First-principles data

Within r²SCAN+D3(BJ), a zirconium-for-titanium substitution (ZrTi) in TiGeSe6 (#2) (1 out of 4) is found to have a cell length a of 3.599 Å, a lattice parameter b of 6.892 Å, a c of 16.19 Å, a mean dopant–neighbour distance over the 8 closest atoms of 2.726 Å and a change in cell volume per atom of 1.713 %.
Within r2SCAN meta-GGA, a magnesium-for-lead substitution (MgPb) in rock-salt lead monotelluride (1 out of 16) is found to have a cell length a of 6.506 Å, a mean dopant–neighbour distance over the 6 closest atoms of 3.105 Å and a change in cell volume per atom of -1.354 %.
A gold-for-copper substitution (AuCu) in Al5CuIr4 (#123) (1 out of 4) was studied in r2SCAN meta-GGA, where its cell length a equals 2.968 Å, its c equals 15.29 Å, its mean dopant–neighbour distance over the 8 closest atoms equals 2.642 Å and its change in cell volume per atom equals 1.213 %.
Within r2SCAN meta-GGA, an aluminum-for-titanium substitution (AlTi) in TiGe3O8 (#47) (1 out of 4) is found to have a cell length a of 2.876 Å, a lattice parameter b of 6.286 Å, a c of 6.316 Å, a mean dopant–neighbour distance over the 6 closest atoms of 1.894 Å and a change in cell volume per atom of -0.947 %.
face-centered cubic nickel was studied in DFT (PBEsol), where its cell length a equals 3.461 Å, its mass per unit volume equals 9.405 g/cc, its mean nearest-neighbor separation equals 2.447 Å and its shortest interatomic distance equals 2.447 Å. In experiments on it, a = 3.52 Å and the density is 8.902 g/cm³ (at STP).
Within r2SCAN meta-GGA, Pt substituting for Ni in PdNiGe (P4/nmm) (1 in 8) is found to have a cell length a of 3.638 Å, a c of 6.256 Å, a mean dopant–neighbour distance over the 8 closest atoms of 2.536 Å and a change in cell volume per atom of 2.276 %.
Within r2SCAN meta-GGA, Ti3Hf4C2N5 (#160) is found to have a cell length a of 3.153 Å and a c of 53.59 Å.
IrRuLa2P2O2 (#115) was studied in r2SCAN meta-GGA, where its cell length a equals 4.028 Å and its c equals 8.573 Å.
A film, in (101) orientation, of Zr4Mg3 (≈9-Å-thick layer, film plane {771} in the underlying cubic frame) was studied in DFT (PBEsol), where its cell length a equals 3.040 Å, its lattice parameter b equals 33.89 Å, its mean nearest-neighbor separation equals 2.963 Å and its thickness excluding van der Waals radii equals 8.139 Å.
Ta2Nb3Ni (R-3m) was studied in r2SCAN meta-GGA, where its cell length a equals 5.265 Å, its c equals 12.83 Å, its mass per unit volume equals 11.31 g/cc, its mean nearest-neighbor separation equals 2.758 Å and its average nearest-neighbor distance around Nb (CN = 6) equals 2.630 Å.
P substituting for As (next to 6 Fe and 3 Mn) in MnFeAs (P-62m) (1 in 9) was studied in DFT (PBEsol), where its cell length a equals 6.169 Å, its c equals 3.341 Å, its mean dopant–neighbour distance over the 9 closest atoms equals 2.287 Å and its change in cell volume per atom equals -1.467 %.
A bismuth-for-titanium substitution (BiTi) in TiHf2SiO8 (#119) (1 out of 4) was studied in r2SCAN meta-GGA, where its cell length a equals 6.679 Å, its c equals 6.239 Å, its mean dopant–neighbour distance over the 4 closest atoms equals 2.082 Å and its change in cell volume per atom equals 1.173 %.